First-principles data

r²SCAN gives a neutral Ge-on-Sn antisite (next to 2 Ge and 2 Si) in SnGe2Si4 (space group Imm2) (28-atom cell, from the pure elements) a defect formation energy of -0.34 eV.
r²SCAN gives a neutral missing gold atom (VAu) (site 4 of 4) in Ba2Au5Ge3 (space group P-4m2) (30-atom supercell, referenced to the pure elements) a defect formation energy of 0.81 eV.
vdW-DF predicts that neutral antisite tantalum on the niobium sublattice (TaNb) (site 6 of 6) in TaNb6C3N4 (space group Cm) (42-atom supercell, referenced to the pure elements) (remark: doubtful: it includes the strain energy of another functional's geometry) has a defect formation energy of -0.08 eV.
LDA predicts that a neutral In-on-As antisite (site 3 of 3) in InGaAsSb (space group Pmm2) (24-atom cell, from the pure elements) (remark: doubtful: it includes the strain energy of another functional's geometry) has a defect formation energy of 1.39 eV.
LDA predicts that a neutral Si vacancy (site 2 of 4) in Ge5Si4C (space group Imm2) (50-atom cell, from the pure elements) (remark: doubtful: it includes the strain energy of another functional's geometry) has a defect formation energy of 2.82 eV.
MACE-MPA-0 (machine-learned potential) gives a neutral Ga vacancy (next to 5 Ga) in BaPdGa6 (space group P4/mmm) (32-atom cell, from the pure elements) a defect formation energy of 1.21 eV.
PET-OMAD-S (machine-learned potential) predicts that neutral antisite copper on the gallium sublattice (CuGa) (next to 6 Cu) in Hf2NiCu3Ga2 (space group P3m1) (32-atom supercell, referenced to the pure elements) has a defect formation energy of 0.96 eV.
OFR2 predicts that a neutral missing niobium atom (VNb) (next to 1 Al, 7 Mo and 6 Nb) in Nb6Mo5Al (space group C2/m) (24-atom supercell, referenced to the pure elements) (remark: doubtful: it includes the strain energy of another functional's geometry) has a defect formation energy of 4.28 eV.